Simulation summary

compound & space group & system & method & remark & ΔE$_{sub}$ [eV] \\
\hline
orthorhombic ordered Mg$_{0.5}$Zn$_{0.5}$O & Pmc2$_{1}$ & F-on-O substitution (FO) (next to 3 Mg and 1 Zn), 1/16 substitution & LDA & doubtful: it includes the strain energy of another functional's geometry & 0.71 \\
Ca2IrPt3Si4 & C222 & Ti substituting for Ca, 1 in 6 & HSE06 & - & 1.33 \\